Calculations on ZnP₂S₃ in P-1 with r2SCAN+rVV10 yield a theoretical band gap of 1.05 eV.

Calculations on HgCdSiTe₄ in I-4 with G0W0 from r2SCAN yield a least direct gap by G0W0 from r2SCAN of 1.88 eV and an excess of the least direct gap over the band gap by G0W0 from r2SCAN of 0.00 eV.